First-principles data

r2SCAN+rVV10 on r2SCAN geometries run on clean Cu(111), one impact of a neutral 50 eV Ar atom, incident at 55° from the normal, on a line that passes 1.26 Å from Cu at the top and 0.38 Å from Cu at the top, slab at 0 K, at the moment of the greatest force on the projectile (remark: not checked against measurements; one trajectory, not a mean) finished: potential energy with respect to the substrate at rest and the projectile at infinite separation = 12.82 eV
r2SCAN meta-GGA run on α-quartz SiO2(0001) (9.7 geminal silanols per nm²) with 9.7 OH per nm² replaced by F, one impact of a neutral 25 eV Ar atom, incident along the normal, on a line that passes 1.19 Å from F 1.3 Å above the top and 1.39 Å from Si at the top, slab at 0 K, at the moment of the greatest force on the projectile (remark: not checked against measurements; one trajectory, not a mean) finished: potential energy with respect to the substrate at rest and the projectile at infinite separation = 5.09 eV
r2SCAN meta-GGA run on bare amorphous InGaZnO4, one impact of a neutral 5 eV H atom, incident along the normal, aimed at a point 0.1 Å from the highest In atom, on a line that passes 1.69 Å from O at the top and 0.10 Å from In 1.2 Å below the top, slab at 0 K, at the moment of the greatest force on the projectile (remark: not checked against measurements; one trajectory, not a mean; a learned potential made the glass) finished: potential energy with respect to the substrate at rest and the projectile at infinite separation = 4.92 eV
RPBE on r2SCAN geometries run on Mo(110) surface with θ_O = 0.5 ML in threefold hollow sites and (2×1) order, one impact of a neutral 25 eV Ar atom, incident along the normal, on a line that passes 0.97 Å from Mo 0.1 Å below the top and 1.70 Å from Mo at the top, slab at 0 K, at the moment of the greatest force on the projectile (remark: not checked against measurements; one trajectory, not a mean) finished: potential energy with respect to the substrate at rest and the projectile at infinite separation = 15.79 eV